Calculated properties

- (010) Cd3ZnSSe3 surface [Cm], 6.2 Å thick film: WC (remark: doubtful: it includes the strain energy of another functional's geometry) surface energy 0.36 J/m²
- La3Al2GaO9 [P-3m1], neutral lanthanum vacancy defect (VLa) (site 1 of 2), supercell size: 45 atoms: PW91 (remark: doubtful) net spin moment of the cell 0.007 μB, largest spin moment on one atom 0.000 μB
- Cd2SnSiO6 [R3]: AM05 energy of mixing from CdSnO3 and CdSiO3 in the R32 structure -16.63 meV/atom
- (100) ordered CdS0.6Te0.4 surface [I-4m2], 4.4 Å thick film: PBE+D4 electron affinity 3.76 eV
- theta-aluminum(III) oxide, silicon-for-aluminum substitution (SiAl) (4-fold site), 1 in every 12 substituted: DFT-PBE lattice constant a 12.03 Å, lattice constant b 2.944 Å, lattice constant c 5.709 Å, mean distance from the doped site to its 4 nearest neighbours 1.688 Å, change in volume per atom 1.556 %
- LaCo2Ni2Zn [Ama2]: DFT-PBE (remark: doubtful: it includes the strain energy of another functional's geometry) formation energy -0.14 eV per atom
- Ta4CrW3N8 [P3m1]: MS2 (remark: doubtful: it includes the strain energy of another functional's geometry) formation energy -0.69 eV per atom
- indium mononitride (InN), slab model of the (110) surface, about 8 Å thick, with titanium in place of the outermost indium: DFT-PBE magnetic moment 0.09 μB per atom